At the SevenNet-0 (machine-learned potential) level, A15 V3Ir (uniaxial strain ∥ [001]: +1.5%) shows an E_strain of 0.327 meV atom⁻¹ and a uniaxial stress (+ tensile, − compressive) of 0.548 GPa. At the LDA level, hafnium diselenide (HfSe2) in R-3m ((0001) biaxial strain, ε = -1.5%) shows an E_strain of 4.042 meV atom⁻¹ and a mean in-plane normal stress in the tension-positive convention of -1.834 GPa. According to r2SCAN, K1 La2 Nb1 O6 in C2/m (+3% biaxial strain parallel to (010), zero out-of-plane strain) has an E_strain of 18.10 meV atom⁻¹ and a mean in-plane normal stress in the tension-positive convention of 5.470 GPa. At the r2SCAN level, BaSr2CaTe4 in P2/m (-0.5% biaxial strain in the (100) plane) shows an E_strain of 0.350 meV atom⁻¹ and a mean in-plane normal stress in the tension-positive convention of -0.296 GPa. At the MACE-MPA-0 (machine-learned potential) level, HfGe2 in Cmcm (+2% uniaxial strain along [001], other dimensions held) shows an E_strain of 4.821 meV atom⁻¹ and a uniaxial stress (+ tensile, − compressive) of 4.242 GPa. At the r²SCAN+D3(BJ) level, Se2 Te1 in C2 (uniaxial strain ∥ [010]: -2%) shows an E_strain of 0.595 meV atom⁻¹ and a uniaxial stress (+ tensile, − compressive) of -0.342 GPa. At the r²SCAN+D4 level, BeTe in P42/mnm (-2% uniaxial strain along [110]) shows an E_strain of 1.654 meV atom⁻¹ and a uniaxial stress (+ tensile, − compressive) of -1.102 GPa. At the r²SCAN+rVV10+SOC level, As3 Ga2 In2 P1 in P3m1 (uniaxial strain ∥ [0001]: +2.4%) shows an E_strain of 5.729 meV atom⁻¹ and a uniaxial stress (+ tensile, − compressive) of 3.034 GPa.